Simulation summary

Q: What does r2SCAN+rVV10 give for Ag2MnSnTe4 (space group Pmn2_1, orthorhombic)?
A: The a-axis hole effective mass is 0.31 m0, the hole effective mass along c is 1.9 m0 and the hole eff. mass (b direction) is 2.4 m0.

Task: estimate the r2SCAN+rVV10 result for Cs7Fe4Te8 (space group Cc, monoclinic).
Answer: hole eff. mass (b direction) 4.6 m0 and effective mass of holes at an angle of 8° to [10−1] 28 m0

Q: What does r2SCAN give for KNaPdF6 (space group P312, trigonal)?
A: The hole effective mass in the ab plane is 18 m0 and the hole effective mass along c is 11 m0.

Task: estimate the r2SCAN+rVV10 result for C3H8NNaO6S (space group P2_1/c, monoclinic).
Answer: a-axis hole effective mass 0.83 m0 and hole eff. mass (b direction) 14 m0

Task: estimate the r2SCAN+rVV10 result for Cu3(SeO3)2F2 (space group C2/m, monoclinic).
Answer: hole eff. mass (b direction) 6.6 m0, hole effective mass at 9° from the c* axis 12 m0 and mh at 9° to [100] 34 m0

Q: What does r2SCAN give for Rb3AgMo2O8 (space group P-3m1, trigonal)?
A: The hole effective mass in the ab plane is 16 m0.

Q: What does r2SCAN+rVV10 give for Na3Sr3AlAs4 (space group P6_3mc, hexagonal)?
A: The hole effective mass in the ab plane is 1.4 m0 and the hole effective mass along c is 0.29 m0.

Q: What does r2SCAN+U+rVV10 give for Fr2NiCl4 (space group I4/mmm, tetragonal)?
A: The hole effective mass in the ab plane is 2.8 m0 and the hole effective mass along c is 14 m0.